the aqueous conversion of [Ce(SO4)(OH)(H2O)6] (dodecahedral, doublet, ligand bound by 1 sulfuryl O) to [Ce(SO4)(OH)(H2O)4] (octahedral, doublet, ligand bound by 1 sulfuryl O) (balanced by liquid water; ligand, in any protonation state: sulfate) was studied in LC-ωPBE-D3(BJ)/SMD//B3LYP-D4 with no outer waters (remark: not checked against measurements), where its standard Gibbs energy change at 25 °C equals -4.4 kJ/mol.
Within r²SCAN+rVV10, Ce-doped polar orthorhombic Hf0.5Zr0.5O2 (Pca2₁) with Ce on 12.5% of cation sites (cell relaxed to zero stress, single Hf14Zr14Ce4O64 SQS, all units switched together through Pbcm, oxygen penetrating the cation planes) (remark: not checked against measurements) is found to have a polarization switching barrier of 144.7 meV per formula unit, an energy offset of the reversed-polarization state from the starting state, without dopant migration of 0.1 meV per formula unit and a Psp (half the switching charge along c) of 70.7 μC cm⁻².
Within detailed balance with unit sticking on optB88-vdW//rev-vdW-DF2, SiH3F/C54-TiSi2(131) (Si/Ti-terminated, axis convention a < b < c) (remark: the same calculation in rev-vdW-DF2 missed its lab check on binding energies) is found to have a log10 k_des (s⁻¹) at 200 °C of 4.0, a log10 k_des (s⁻¹) at 300 °C of 6.2 and a log10 k_des (s⁻¹) at 400 °C of 7.7.
the gas-phase reaction IrCp(chd) + NH3 → Ir(NH2)(chd) + CpH (chd: 1,3-cyclohexadiene) was studied in transition-state theory on PBE0-D3(BJ) (remark: not checked against measurements; the saddle lies below the separated products; the barrier from the reactants' complex may be much higher), where its log10 of the rate per molecule in s⁻¹ at a co-reactant partial pressure of 100 Pa and 200 °C equals -14.3, its log10 of the rate per molecule in s⁻¹ at a co-reactant partial pressure of 100 Pa and 300 °C equals -11.4 and its log10 of the rate per molecule in s⁻¹ at a co-reactant partial pressure of 100 Pa and 400 °C equals -9.4.
Within r²SCAN, an O atom (neighbours Ga at 1.86 Å (which has 4 O), Ga at 1.95 Å (5 O), Ga at 2.15 Å (5 O); 2.62 Å from the defect) at an O vacancy holding one H (charge 0; as H on metal; the missing O was bonded to 3 Ga; nearest metals Ga at 1.2 Å, Ga at 1.8 Å, Ga at 2.5 Å, Ga at 3.1 Å and Ga at 3.2 Å) in amorphous Ga2O3 (remark: not checked against measurements; a learned potential made the glass; this form is never the stable one in HSE06) is found to have a ¹⁷O isotropic hyperfine coupling constant of -48.1 MHz, a ¹⁷O hyperfine coupling Axx (smallest-magnitude principal value) of -33.3 MHz, a principal ¹⁷O hyperfine coupling constant of intermediate magnitude of -33.7 MHz and a principal ¹⁷O HFCC (largest in magnitude) of -77.4 MHz.
the cadmium–rhenium neutral-atom pair in isolation (rhenium projectile, cadmium target at rest, energies in the laboratory system, classical scattering by the repulsive branch of the lowest state identified) was studied in scalar-relativistic r²SCAN (remark: not checked against measurements), where its Sn at 266 eV equals 675 eV Å², its Sn at 797 eV equals 1300 eV Å², its Sn at 2656 eV equals 2540 eV Å² and its Sn at 7969 eV equals 4320 eV Å².
a free-standing (101) film of 8 cation layers cut from tetragonal (P42/nmc) HfO2 (indexed on a 3.6 × 3.6 × 5.2 Å cell, with 4 × (O replaced by 2 F) on each face per 45 Å² cell) was studied in one-shot HSE06 on r²SCAN+rVV10 orbitals and geometries (remark: not checked against measurements; it may have no barrier to the lower form; only metastable; the k-mesh can miss a band edge), where its ionization energy of the surface with the higher vacuum level equals 9.00 eV, its lower of the two faces' vacuum levels minus the valence band edge energy equals 8.85 eV, its higher-vacuum-level-side electron affinity equals 3.03 eV, its electron affinity of the surface with the lower vacuum level equals 2.87 eV and its calculated bandgap (counting any surface states) equals 5.98 eV.
Within DD-PBE0, interstitial H in amorphous Ga-Zn-O with an Ga/Zn atomic ratio of 5/1 (remark: a learned potential made the glass; not checked against measurements; leaves out levels buried in the valence band; some of its traps are shallow in r2SCAN, and may ionise in a larger cell) is found to have a standard deviation over sites of the filled Kohn-Sham defect level (charge -1, as a hydroxyl beside two trapped electrons) of 0.52 eV.
Within optB86b-vdW, a 4-layer stack of H-MoTe2 in AbA CaC AcA CbC stacking (stacking notation starts at the bottom, capitals mark anions) (remark: not checked against measurements) is found to have an out-of-plane distance between the interfacial atomic planes of layers 1 and 2 from the bottom of 3.451 angstrom, an out-of-plane distance between the interfacial atomic planes of layers 2 and 3 from the bottom of 3.413 angstrom and an out-of-plane distance between the interfacial atomic planes of layers 3 and 4 from the bottom of 3.451 angstrom.
Within r²SCAN+rVV10, the reaction Si-H* + HfBr4 → Si-HfBr3* + HBr (ligand exchange on a hydrogen-ended surface) on H-terminated Si(100)-(2×1) with one H per dimer atom (surface supercell of 1.18 nm²) is found to have a zero-point energy correction to the activation energy from the adsorbed state of -0.07 eV, a zero-point correction to ETS, with the separated reactants as the zero of energy of -0.07 eV, a zero-point energy correction to the adsorption energy before reaction of 0.00 eV and a zero-point energy correction to the reaction energy from the separated reactants to the separated products of -0.06 eV.
Within HSE06 (partly with r²SCAN force constants) + T-matrix and Boltzmann transport, a selenium-for-nitrogen substitution in hexagonal GaN (charge state +1, free-carrier scattering neglected, defect concentration 1 × 10²⁰ cm⁻³, directionally averaged) (remark: the same calculation in r2SCAN missed its lab check on dopants that give free carriers; the defect's scattering is probably a little low) is found to have a kL (T = 200 K) of 182 W/m·K, a kL (T = 400 K) of 96.2 W/m·K and a kL (T = 600 K) of 68.1 W/m·K.
the gas-phase reaction SnH3(NHtBu) → SnH3 + NHtBu was studied in ωB97M-V//PBE0-D3(BJ) (remark: not checked against measurements), where its BDE_298 equals 282.3 kJ/mol, its reaction Gibbs energy, ΔrG, at T = 298 K and p = 1 bar equals 232 kJ/mol, its reaction Gibbs energy, ΔrG, at T = 500 K and p = 1 bar equals 196 kJ/mol and its reaction Gibbs energy, ΔrG, at T = 700 K and p = 1 bar equals 161 kJ/mol.
Within GGA-PBEsol, wurtzite GaN with Ca on 8.33% of the cation sites and Ti on 8.33% of the cation sites (stress-free, one quasi-random Ga40Ca4Ti4N48 cell, uniform polarization reversal through the layered hexagonal structure) (remark: the same calculation in r2SCAN+rVV10 missed its lab check; real films switch at far lower fields) is found to have an Ec,int from the path's maximum slope, forward direction of 31.1 MV/cm and an intrinsic Ec from the steepest slope of the path (backward) of 30.3 MV/cm.
The reaction Si-CH3 + H2 → Si-H + CH4 of one molecule with one Si-CH3 bond in methylated silica glass (SiCOH) with three Si atoms per methyl group (simulation cell Si30C10O55H30) (attack at the Si of one SiO3C1 unit, 1.84 Å bond picked for low saddle-point energy, leaving C attached to 3 H and 1 Si at 109°, 110° and 115° to this bond) was studied in PBE0-D3(BJ) on r²SCAN+rVV10 geometries (remark: the glass is a bond-switching model), where its calculated Γ-point band gap of the cell before the molecule is introduced equals 8.08 eV, its calculated cell bandgap at the Γ point with the molecule adjacent, prior to reaction equals 8.13 eV, its calculated electronic gap of the cell at k = 0 in the transition state (TS) equals 6.53 eV and its calculated product-state energy gap of the cell at the Gamma point equals 8.12 eV.
Vacancy-assisted germanium migration in hexagonal TaSi2 (space group P6_222, #180) (Si-site substitutional–vacancy pair, vacancy also on the Si site) was studied in PBEsol on r²SCAN geometries (remark: the same calculation in r2SCAN missed its lab check), where its activation energy of diffusion at a fixed vacancy concentration equals 0.69 eV.
Within PBEsol + dilute-defect thermodynamics with r²SCAN vibrations, an aluminum interstitial in cubic Al3Li (space group Pm-3m, #221) (near-⟨001⟩ Al-Al split interstitial on the Al site) (remark: not checked against measurements) is found to have a base-10 logarithm of the equilibrium number of defects per lattice site at 400 °C in the stoichiometric compound of -17.2, a log₁₀ of the thermal-equilibrium defect concentration per lattice site at 400 °C for an 0.2 at.% Al excess of -17.2 and a log₁₀ of the thermal-equilibrium defect concentration per lattice site at 400 °C for an 0.2 at.% Li excess of -17.3.
One H2 molecule in hydrogenated amorphous carbon (a-C:H, 36 at.% H, C96H54 cell) (at the diffusion bottleneck of one model cell, within a ring of 21 carbon atoms, centred 1.46 Å from the nearest atom of the undistorted glass, with a closest contact of 1.82 Å between H and H) was studied in r²SCAN+rVV10 (remark: this method missed its lab check on average over such films; the glass is a bond-switching model), where its permeation activation energy EP (maximum along the most favorable pathway through the glass, measured from the free gas) equals 0.62 eV, its diffusion barrier (highest point on the lowest-barrier path through the glass, relative to the lowest-energy site) equals 0.78 eV and its ZPE correction to the activation energy of permeation equals 0.11 eV.
Within DD-PBE0, oxygen interstitial (O_i) in low-density amorphous InGaZnO4, density 5.24 g/cc (at a site where it rests at charge 0 as a peroxide ion, with O bonded to Ga at 1.93 Å, In at 2.14 Å, and O bonded to In at 2.24 Å, Zn at 2.31 Å, In at 2.31 Å) (remark: a learned potential made the glass; not checked against measurements, and a related check on crystals missed; one site in one model) is found to have a charge-state transition level (2-/0) under the CBM of 1.26 eV and a charge-state transition level (2-/0) referenced to the VBM of 2.40 eV.
Within binary-encounter-Bethe (BEB) theory on Hartree-Fock orbitals with an ωB97M-V threshold, gaseous TeCl(NH2) (name: amidochlorotellurium) (remark: not checked against measurements) is found to have an electron-impact ionization rate constant (Maxwellian EEDF, Te = 2 eV) of 5.4e-16 m³/s, an electron-impact ionization rate constant (Maxwellian EEDF, Te = 3 eV) of 3.5e-15 m³/s, an electron-impact ionization rate constant (Maxwellian EEDF, Te = 5 eV) of 1.9e-14 m³/s and an electron-impact ionization rate constant (Maxwellian EEDF, Te = 10 eV) of 8.5e-14 m³/s.
An ordered monolayer of the silanetriol C12H12O3Si (O-H* + R-Si(OH)3 → O-Si(OH)2R* + H2O, R = biphenyl-4-yl) on silanol-terminated (101) alpha-cristobalite SiO2 with 4.9 Q³ Si-OH sites per nm² (areal density 4.9 nm⁻², 2-molecule supercell) was studied in rev-vdW-DF2 (remark: this kind of calculation missed its lab check; such tilts were far too large; the silanes aren't cross-linked; includes a rearrangement of the surface), where its mean polar angle of the tail axes w.r.t. the surface normal equals 5 degrees.
A gold-for-silicon substitution in beta-Si3N4 (ground-state configuration in each charge state) was studied in DD-r²SCAN (remark: the spin is unsure; not checked against measurements), where its charge-state transition level (2-/1-) referenced to the VBM equals 2.85 eV, its ∂(ε(-1/-2) − E_VBM)/∂P equals 27 meV/GPa and its pressure dependence of the (-1/-2) level depth below EC, d(EC − ET)/dP equals -13 meV/GPa.
Tetrakis(dimethylamido)hafnium adsorbed on a full inhibitor layer of trimethoxy(phenyl)silane (bound by SiPh(OMe)3 → SiC9H13O3* + ½ H2; 1.3 per nm²) on bare W(110) surface (supercell area of 1.48 nm²) was studied in r²SCAN+rVV10 (remark: not checked against measurements), where its energy of molecular adsorption, with negative values meaning bound equals -1.09 eV.
scission of surface-bound TiH(NH2)Cl into surface-bound TiHCl and NH2 on the N/Ti termination of TiN(100) was studied in harmonic transition-state theory on r²SCAN+rVV10//rev-vdW-DF2 (remark: the same calculation in rev-vdW-DF2 missed its lab check on barriers), where its log10(kf/s⁻¹) at 200 °C equals -3.5, its log10(kf/s⁻¹) at 300 °C equals -0.7, its log10(kf/s⁻¹) at 400 °C equals 1.3 and its log10 of the reverse rate constant in s⁻¹ at 300 °C, per site at unit coverages equals 10.9.
Within RPBE ΔSCF on r²SCAN+rVV10 geometries, a Cl atom (bonded to 3 Cu of the surface) of reacted Si(nPr)Cl3 (split into C3H7Cl2Si (on Cu) and Cl (on Cu)) on bare Cu(111) (coverage 1.14 per nm²) (remark: its lab check passed, but had no case like this; other products may be lower) is found to have a Cl 2p3/2 BE (vs. EF, one-point calibration to experiment) of 198.36 eV.
Within r²SCAN molecular dynamics, one impact of a neutral 6.8 eV Xe atom on bare Pt(111) surface (30° off normal, 0 K slab, initial line of flight 1.24 and 1.32 Å from two Pt atoms of the top layer, depth z positive into the slab from the outermost host atom) (remark: one trajectory, not a mean) is found to have a potential energy change at 366.9 fs of 1.38 eV.
anatase-phase TiO2 with 4 Ga substituted for Ti and 2 O atoms removed in a cell of 8 formula units (most stable configuration found, fully relaxed cell, P1 symmetry) was studied in GGA-PBEsol (remark: not checked against measurements; the anatase cell is probably only metastable; the anatase cell is partly reconstructed), where its ω_min of the optical phonons at Γ (22-atom cell, nonanalytic term excluded) equals 78 cm⁻¹ and its ω_max(Γ) (optical modes, 22-atom cell, no LO-TO splitting) equals 999 cm⁻¹.
Within ωB97M-V//ωB97X-D3(BJ), gaseous Mo(C2H4)(CO)4 (name: tetracarbonyl(ethylene)molybdenum) (remark: not checked against measurements) is found to have a vertical ionization energy of 7.76 eV, an EA_v of 0.98 eV, an adiabatic electron affinity (AEA) of 1.45 eV and a VDE of the anion of 1.96 eV.
gaseous MoF3(NH2) (name: amidotrifluoromolybdenum) was studied in r²SCAN-D4//ωB97X-D3(BJ) (remark: not checked against measurements), where its vertical ionization energy equals 8.36 eV, its AIE equals 7.89 eV, its EA_v equals 0.38 eV, its adiabatic electron affinity (AEA) equals 1.41 eV and its VDE of the anion equals 2.27 eV.
Within LAK on r²SCAN geometries, an O atom (bonded to 2 In and 2 Zn; 3.08 Å from the defect) at an O vacancy (charge 0; the missing O was bonded to 1 In, 1 Ga and 2 Zn; nearest metals Ga at 1.8 Å, Zn at 1.9 Å, Zn at 2.4 Å, In at 2.5 Å and In at 3.4 Å) in amorphous mixed oxide of indium, gallium and zinc in the atomic proportions 3:1:2 (remark: such values missed their lab check; a learned potential made the glass) is found to have a ¹⁷O C_Q of 2.04 MHz.
Within B2GP-PLYP-D3(BJ)//ωB97X-D3(BJ), ion-pair production in the gas phase (e + SbCl2(NCO) → SbCl(NCO)⁺ + Cl⁻ + e) (remark: not checked against measurements) is found to have an Eth (thermochemical, 0 K) of 7.94 eV.
Within r²SCAN+rVV10 on rescaled PBEsol geometries, the close-packed step with a triangular microfacet (type B) between (111) terraces of CoSi2 (fluorite structure, unreconstructed, full Si-Co-Si trilayer termination, stoichiometric single-layer step on vicinal (221), terrace width 10.8 Å, most stable edge in PBEsol at midpoint chemical potentials, lowest-coordinated edge atom 6-fold Co) (remark: rough, as it depends on the slab's thickness; such dipoles came out smaller than the few measured ones) is found to have an electric dipole moment of one repeat length of step (positive for work function change ΔΦ < 0) of 0.185 D.
Within r²SCAN, polar orthorhombic (Pca21) Hf0.5Zr0.5O2 with Gd on 12.5% of the cation sites, Ti on 6.25% of the cation sites and compensating vacancies on 3.12% of the O sites (stress-free, one quasi-random Hf13Zr13Gd4Ti2O62 cell) (remark: not checked against measurements; the polar phase is strongly distorted) is found to have an a of 5.239 angstrom, a lattice constant b of 5.111 angstrom and a c of 5.119 angstrom.